Computed values

compound & symmetry & case & functional & remark & top optical phonon [cm⁻¹] \\
\hline
Al4SiC4 & P63mc, no. 186 & [1-100] axis strained by +3%, remaining dimensions unchanged & PBE0 & without LO-TO splitting & 926 \\